With transition-state theory on rev-vdW-DF2//r²SCAN+rVV10, we obtain for the reaction SiCl4(g) → SiCl3* + Cl* (dissociative adsorption) at the two atoms of one dimer (bare Si and bare Si) on 3C-SiC(001)-2×1, otherwise covered with H (1.52 nm² cell) (remark: r2SCAN+rVV10 missed its lab check on barriers) a log10 of the number of barrier crossings per second per free site from the gas at 1 Torr, 1100 °C of 2.1, a log10 of the number of barrier crossings per second per free site from the gas at 1 Torr, 1350 °C of 2.2, a log10 of the number of barrier crossings per second per free site from the gas at 1 Torr, 1600 °C of 2.2 and a base-10 logarithm of the rate constant (s⁻¹) at 1100 °C, with the adsorbed state as the initial state of 11.3.